First-principles data

At the GGA-PBE level, a neutral Al vacancy (next to 8 Al, 2 Nb and 2 Ti) in TiNbAl6 [C2/m] (24-atom cell) shows a density of states within about 0.4 eV of the Fermi level of 0.486 states/eV per atom.
At the GGA-PBEsol level, a (112̄0)-oriented trigonal ordered GaP₀.₅Sb₀.₅ surface [P3m1] (6.2 Å film) shows an electron affinity of 4.69 eV.
At the LAK level, a (112̄0)-oriented rhombohedral ZnCdMg₂S₄ surface [R3̄m] (5.5 Å film) shows an electron affinity of 4.36 eV.
According to GGA-PBE, a (110)-oriented α-Sn surface [Fd3̄m] (6.9 Å film, hydrogen-capped) has an electron affinity of 3.77 eV.